Calculated properties

formula	symmetry	method	result
Ag2HfCl6	R-3	HSE06+D3	calculated least direct gap 4.73 eV; calculated band gap with spin-orbit coupling 4.48 eV; density 4.70 g/cm³; energy above competing phases -10 meV/atom
ordered Hg<sub>0.5</sub>Cd<sub>0.5</sub>Te<sub>0.2</sub>S<sub>0.8</sub>	Pmc2<sub>1</sub>	hybrid DFT (HSE06)	calculated least direct gap 0.78 eV
Tl<sub>2</sub>ZnO<sub>2</sub>	Ibam	hybrid DFT (HSE06)	calculated least direct gap 1.07 eV; calculated band gap with spin-orbit coupling 0.92 eV
CsSi<sub>3</sub>P<sub>2</sub>	Fdd2	r2SCAN+rVV10	calculated least direct gap 1.38 eV
LaTaO<sub>4</sub>	I4<sub>1</sub>/amd	hybrid DFT (HSE06)	calculated least direct gap 6.15 eV; calculated band gap with spin-orbit coupling 6.07 eV
CaLaAlTiO<sub>6</sub>	R3	hybrid DFT (HSE06)	calculated least direct gap 4.84 eV; calculated band gap with spin-orbit coupling 4.77 eV
BaIn2Te2	R-3m	hybrid DFT (HSE06)	calculated least direct gap 1.40 eV; calculated band gap with spin-orbit coupling 0.88 eV
Al2Si2O7	P-1	hybrid DFT (HSE06)	calculated least direct gap 7.28 eV
Sr5Te2S3	P-3m1	hybrid DFT (HSE06)	calculated least direct gap 2.82 eV; calculated band gap with spin-orbit coupling 1.87 eV
Sr<sub>2</sub>Be(SO<sub>4</sub>)(OH)<sub>2</sub>F<sub>2</sub>	C2	hybrid DFT (HSE06)	calculated least direct gap 7.44 eV; density 3.41 g/cm³; energy above competing phases 58 meV/atom
ordered ZnGa<sub>0.75</sub>Al<sub>1.25</sub>O<sub>4</sub>	P2	hybrid DFT (HSE06)	calculated least direct gap 5.35 eV; calculated band gap with spin-orbit coupling 5.31 eV; density 5.24 g/cm³; energy above competing phases 5 meV/atom
Al<sub>3</sub>F<sub>11</sub>	I4<sub>1</sub>/amd	hybrid DFT (HSE06)	calculated least direct gap 7.09 eV
Sr<sub>3</sub>Nb<sub>6</sub>F<sub>20</sub>	P-3c1	DFT (r2SCAN)	calculated least direct gap 1.54 eV
cubic RbMgCl<sub>3</sub>	-	hybrid DFT (HSE06)	calculated least direct gap 6.22 eV
Zn<sub>4</sub>Be<sub>12</sub>Se<sub>15</sub>	I-43m	hybrid DFT (HSE06)	calculated least direct gap 3.20 eV; calculated band gap with spin-orbit coupling 3.12 eV
Ag<sub>2</sub>SiO<sub>3</sub>	P2<sub>1</sub>2<sub>1</sub>2<sub>1</sub>	hybrid DFT (HSE06)	calculated least direct gap 2.03 eV; calculated band gap with spin-orbit coupling 2.01 eV